DFT results

Crystal; Space group; Method; Average volume per atom [Å^3/atom]
ordered In0.25Ga0.75N; R3m; SevenNet-0 (machine-learned potential); 12.8